Simulation summary

According to DFT (LDA), the ordered AlAs₀.₅P₀.₅(112̄0) surface [No. 156] (7.8 Å film) has an electron affinity (EA) of 4.15 eV.

According to DFT-PBE, a (110)-cut slab of iron rhodium (FeRh) (about 10 Å thick, with Zr for the outermost Fe) has a net spin moment of 1.15 Bohr magnetons per atom.

According to DFT-PBE, a (001)-cut slab of titanium disilicide (TiSi₂) (about 11 Å thick) has a DOS near EF (about ±0.2 eV) of 0.556 states/eV per atom.

According to RPBE, tin-site gallium (GaSn) (3-fold site) in ordered SnSi₁.₅Ge₁.₅C [No. 8] (1 in 6) (remark: doubtful: it includes the strain energy of another functional's geometry) has an energy of substitution of -0.57 eV.